## CoSeO3·H2O [P21/c]
r2SCAN+U+rVV10 results
bulk over shear modulus: 1.49
longitudinal sound speed: 4.13 km/s
transverse sound speed: 2.46 km/s
mean sound speed: 2.72 km/s
Debye temperature: 367 K
minimum lattice thermal conductivity: 1.0 W/(m K)

## ZnSiAsP [I212121, No. 24]
r²SCAN results
bulk over shear modulus: 1.58
longitudinal sound speed: 6.17 km/s
transverse sound speed: 3.62 km/s
mean sound speed: 4.01 km/s
Debye temperature: 439 K
minimum lattice thermal conductivity: 1.0 W/(m K)

## Hf3NiAl2N [Fd-3m, No. 227]
r²SCAN results
remark: metallic, and in good metals electrons carry most of the heat
bulk over shear modulus: 1.37
longitudinal sound speed: 5.73 km/s
transverse sound speed: 3.48 km/s
mean sound speed: 3.85 km/s
Debye temperature: 465 K
minimum lattice thermal conductivity: 1.2 W/(m K)

## Y6AsP2S3 [C2/m, No. 12]
r²SCAN results
remark: metallic, and in good metals electrons carry most of the heat
bulk over shear modulus: 1.48
longitudinal sound speed: 6.03 km/s
transverse sound speed: 3.59 km/s
mean sound speed: 3.98 km/s
Debye temperature: 420 K
minimum lattice thermal conductivity: 0.93 W/(m K)

## InRhF6 [R-3]
r²SCAN results
bulk over shear modulus: 1.43
longitudinal sound speed: 3.84 km/s
transverse sound speed: 2.31 km/s
mean sound speed: 2.56 km/s
Debye temperature: 323 K
minimum lattice thermal conductivity: 0.85 W/(m K)

## HfRhIrCu [Pmmm, No. 47]
r²SCAN results
remark: metallic, and in good metals electrons carry most of the heat
bulk over shear modulus: 2.34
longitudinal sound speed: 4.84 km/s
transverse sound speed: 2.52 km/s
mean sound speed: 2.82 km/s
Debye temperature: 343 K
minimum lattice thermal conductivity: 0.92 W/(m K)

## Ba3Pd4P4 [C2/m, No. 12]
r²SCAN results
remark: metallic, and in good metals electrons carry most of the heat
bulk over shear modulus: 2.27
longitudinal sound speed: 4.22 km/s
transverse sound speed: 2.22 km/s
mean sound speed: 2.49 km/s
Debye temperature: 265 K
minimum lattice thermal conductivity: 0.62 W/(m K)

## Ca3Fe6Sn2O16 [Pm, No. 6]
r2SCAN+U results
bulk over shear modulus: 2.00
longitudinal sound speed: 7.11 km/s
transverse sound speed: 3.89 km/s
mean sound speed: 4.34 km/s
Debye temperature: 574 K
minimum lattice thermal conductivity: 1.6 W/(m K)

## LiCoPO4 [Pnma]
r2SCAN+U results
bulk over shear modulus: 1.87
longitudinal sound speed: 6.85 km/s
transverse sound speed: 3.83 km/s
mean sound speed: 4.26 km/s
Debye temperature: 586 K
minimum lattice thermal conductivity: 1.7 W/(m K)

## C8H22MnSi2 [P-1, No. 2]
r2SCAN+rVV10 results
bulk over shear modulus: 1.75
longitudinal sound speed: 3.92 km/s
transverse sound speed: 2.23 km/s
mean sound speed: 2.48 km/s
Debye temperature: 359 K
minimum lattice thermal conductivity: 1.1 W/(m K)

## Cs2SnO12H6 [P-3, No. 147]
r2SCAN+rVV10 results
bulk over shear modulus: 2.01
longitudinal sound speed: 3.53 km/s
transverse sound speed: 1.93 km/s
mean sound speed: 2.15 km/s
Debye temperature: 282 K
minimum lattice thermal conductivity: 0.80 W/(m K)

## La3InS6 [Cmc21, No. 36]
r2SCAN+rVV10 results
bulk over shear modulus: 2.51
longitudinal sound speed: 4.58 km/s
transverse sound speed: 2.34 km/s
mean sound speed: 2.62 km/s
Debye temperature: 261 K
minimum lattice thermal conductivity: 0.58 W/(m K)